DFT results

According to ωB97M-V/SMD//B3LYP-D4, splitting of Si(OH)3–CH3 (a cluster mimicking low-k organosilica) at the Si–C bond by NH2O⁻ under aqueous conditions (3 further explicit waters, etchant at 1 mol/L, associative path) (remark: this method missed its lab check; B3LYP-D4 and ωB97M-V disagree, so the saddle may be misplaced) has a Gibbs energy barrier at 25 °C (largest rise from the reactants or any minimum reached first) of 136.2 kJ/mol, a log10 of the Eyring rate per bond in s⁻¹ (25 °C, 1 mol/L of etchant) of -11.1 and a log10 of the second-order Eyring rate constant per bond in L mol⁻¹ s⁻¹ (25 °C, dilute limit) of -8.9.